compound	theory	remark	thermochemical threshold energy at 0 K [eV]
electron-induced cleavage of a free AgCl(PH3) molecule into neutral AgCl, the PH3⁺ fragment ion and 2 outgoing electrons	ωB97M-V//ωB97X-D3(BJ)	not checked against measurements	11.07
the gas-phase dissociative electron attachment e⁻ + RuO2(OH)2 → RuO(OH)2⁻ + O	ωB97M-V//ωB97X-D3(BJ)	not checked against measurements; unsure, as CCSD(T) disagrees	1.65
gas-phase dissociative electron attachment e⁻ + Zr(MeCp)2Me(OMe) → Zr(MeCp)2Me + OCH3⁻	B2GP-PLYP-D3(BJ)//ωB97X-D3(BJ)	not checked against measurements	2.96
the gas-phase dissociative electron attachment e⁻ + WF5(NH2) → WF5 + NH2⁻	B2GP-PLYP-D3(BJ)//ωB97X-D3(BJ)	not checked against measurements	2.79